Calculated properties

1. rock-salt HfN in Fm-3m: GGA-PBEsol bulk modulus B0 286 GPa; vs observed: bulk modulus 306 GPa (rock salt)
2. tetragonal LaIn6 in P4/nbm: GGA-PBEsol electronic density of states near the Fermi level (within about 0.4 eV) 0.275 states/eV per atom